{"formula": "GaAlSb2", "sg": "R3m", "xc": "G0W0 from r²SCAN (with r²SCAN's spin-orbit coupling added)", "calculated least direct gap by G0W0 with spin-orbit coupling [eV]": 0.88, "calculated excess of the least direct gap over the band gap by G0W0 with spin-orbit coupling [eV]": 0.00}
{"formula": "SrNi2Si", "sg": "Pmmn", "xc": "r²SCAN", "bulk modulus [GPa]": 78}
{"formula": "β-Mn3Al9Si", "xc": "r²SCAN", "energy of formation [eV/atom]": -0.23}
{"formula": "rock-salt YSb", "sg": "Fm-3m", "case": "(100)-oriented surface", "xc": "r²SCAN+rVV10", "work function [eV]": 4.13}
{"formula": "TiSn4O10", "sg": "P-1", "xc": "G0W0 with spin-orbit coupling", "calculated band gap [eV]": 4.02}
{"formula": "MgSb2O6", "sg": "P-31m", "case": "(0001)-oriented surface", "xc": "r²SCAN+rVV10", "remark": "may be polar", "surface energy [J/m2]": 2.20}
{"formula": "AgIn2AsS2", "sg": "I-4m2", "xc": "HSE06 with spin-orbit coupling", "calculated band gap [eV]": 0.76}
{"formula": "TiSnO4", "sg": "Cmmm", "xc": "a calculation of effective masses (r²SCAN on HSE06's structure, without spin-orbit coupling)", "distance from the holes' edge to the other spin's [eV]": 0.00}